Zn2SiO4-I / GW (G₀W₀@r2SCAN) / computed least direct gap 5.94 eV / quasiparticle weight at valence top 0.79 / quasiparticle weight at conduction bottom 0.86 / computed band gap with spin-orbit coupling 5.94 eV / computed least direct gap with spin-orbit coupling 5.94 eV; vs experimental value: band gap 5.4 eV (willemite)
MoPt9In2 (space group P4/mmm) / DFT-r2SCAN / field gradient Vzz (Mo) -0.78 ×10²¹ V/m² / field gradient's asymmetry (Mo) 0.00 / quadrupole coupling size (Mo) 0.413 MHz / highest NQR line (Mo) 0.124 MHz / field gradient Vzz (In) 1.26 ×10²¹ V/m² / field gradient's asymmetry (In) 0.00
C24H28B2N4Ni (space group P-1) / r2SCAN+rVV10 / quadrupole coupling size (B) 0.482 MHz / highest NQR line (B) 0.277 MHz
Sm2ThS5 (space group Pnma) / DFT-r2SCAN / mean electron effective mass 0.75 m_e
RuBr4 (space group Cmmm, #65) / r2SCAN+rVV10 / net magnetic moment 0.00 μB/atom
Ti2NbRu (space group P4/mmm, #123) / DFT-r2SCAN / quadrupole coupling size (Nb) 4.29 MHz / highest NQR line (Nb) 0.716 MHz / field gradient Vzz (Ru) -0.96 ×10²¹ V/m² / field gradient's asymmetry (Ru) 0.00 / quadrupole coupling size (Ru) 10.7 MHz / highest NQR line (Ru) 3.21 MHz
Cs5Au2OI (space group Immm, #71) / r2SCAN + spin-orbit coupling / valence spin splitting 0.00 meV / valence spin splitting coefficient α 0.00 eV Å / conduction spin splitting 0.00 meV / conduction spin splitting coefficient α 0.00 eV Å
Ti5Sn3Si (space group P63/mcm) / DFT-r2SCAN / interband ε2 (0.5 eV) 47 / interband ε2 (0.75 eV) 31 / interband ε2 (1 eV) 25 / interband ε2 (1.25 eV) 29 / interband ε2 (1.5 eV) 26 / interband ε2 (2 eV) 18
Ta2NbO6 (space group P42/mnm, #136) / DFT-r2SCAN / elastic constant (C11) 339 GPa / elastic constant (C12) 250 GPa / elastic constant (C13) 156 GPa / elastic constant (C33) 421 GPa / elastic constant (C44) 101 GPa / elastic constant (C66) 268 GPa
Y3RuIn (space group Fmmm, #69) / DFT-r2SCAN / field gradient Vzz (Ru) -9.33 ×10²¹ V/m² / field gradient's asymmetry (Ru) 0.70 / quadrupole coupling size (Ru) 104 MHz / highest NQR line (Ru) 28.9 MHz / field gradient Vzz (In) 2.06 ×10²¹ V/m² / field gradient's asymmetry (In) 0.36
MnPS (space group P21/c) / DFT-r2SCAN / mean Bader charge (Mn) 0.96 e / mean Bader charge (P) -0.20 e / mean Bader charge (S) -0.76 e
Ca6Tc2N6H (space group R-3, #148) / DFT-r2SCAN / magnetisation 0.028 T / spin polarisation at Fermi level 6 %
Ca2BrClF2 (space group P4mm, #99) / r2SCAN+rVV10 shifted to the HSE06 gap / refractive index at long wavelengths 1.74 / electronic permittivity 3.04 / refractive index at 589 nm 1.77 / birefringence at long wavelengths 0.039 / birefringence at 589 nm 0.041 / Abbe number 49
C8H10CdK2N2 (space group C2/c, #15) / r2SCAN+rVV10 / field gradient Vzz (Cd) 3.25 ×10²¹ V/m² / field gradient's asymmetry (Cd) 0.56 / field gradient Vzz (N) -7.50 ×10²¹ V/m² / field gradient's asymmetry (N) 0.07 / quadrupole coupling size (N) 3.71 MHz / highest NQR line (N) 2.85 MHz
Cu3SnSe3S (space group Cm, #8) / DFT-r2SCAN / shear modulus 24.8 GPa / Young's modulus 66.7 GPa / Poisson ratio 0.34 / density 5.58 g/cm³ / hydrostatic bulk modulus 70.9 GPa / universal anisotropy index 0.93
Sc4CoSb (space group C2/c, #15) / DFT-r2SCAN / volume 21.8 Å³/atom